Simulation summary

When a neutral Nb vacancy in C₇HfNb₂Ta₄ (No. 2) (28-atom cell) is calculated with DFT (r2SCAN), the density of states N(E) averaged over approximately EF ± 0.4 eV is 0.241 states/eV per atom.

We ran MS1 on CaSn₂Te₃ (No. 71) and found that its calculated bandgap energy is 0.6 eV.

When the BaCrS₂(1 0 0) surface (No. 129) (9.1 Å film) is calculated with HISS, the magnetic moment per atom is 1.0 μB per atom.

When a 2D sheet of Mo₂NbS₁₀W₂ (No. 8) (2 layers) is calculated with DFT (r2SCAN), the workfunction is 6.0 eV.

When the La₅SnTe₄(1 0 0) surface (No. 87) (10.2 Å film) is calculated with r2SCAN+SOC (remark: doubtful: it includes the strain energy of another functional's geometry), the E_surf is 0.7 J/m².

When the cryolite-type sodium hexafluoroscandate(0 0 1) surface (8.1 Å film) is calculated with DFT-LDA (remark: doubtful: it includes the strain energy of another functional's geometry), the E_surf is 0.6 J/m².

We ran optB88-vdW on the (10-10) surface of Zr6VGa2 (P-62m) (19.6 Å film) and found that its workfunction is 3.9 eV.

We ran DFT (r2SCAN) on the AgGa₂Sc₂(0 1 0) surface (No. 12) (4.2 Å film) and found that its calculated bandgap energy is 0.0 eV.